Calculated properties

According to r²SCAN+U, MnFeIn2O6 (R3m) has a volume of 11.7 Å³/atom.
According to r²SCAN, TaV₂In (Cmmm, No. 65) has a volume of 16.9 Å³/atom.
According to r²SCAN, YGeRuO6 (P312) has a net magnetic moment μ of 0.00 μ_B/atom.
According to HSE, NaFeCr₄S₈ (F4̄3m, No. 216) has a volume of 18.8 Å³/atom.
According to r²SCAN, a (1 1 2)-oriented surface of Sc₂Au₄ZnAl (P4/mmm, No. 123) has a work function φ of 4.08 eV.
At the r²SCAN level, Ga2RuO6 (P321) shows a calculated E_gap of 0.00 eV.
According to r²SCAN+rVV10, GaC₃N₅ (P1, No. 1) has a theoretical density of 2.03 g/cm³, a formation energy with respect to competing phases of 146 meV atom⁻¹, a cohesive energy of 5.60 eV per atom and a DOS at E_F of 0.00 per eV per atom.
According to r²SCAN+rVV10, the (11-20) surface of Bi2Po2Te (R3m) has a γ_surf of 0.50 J/m².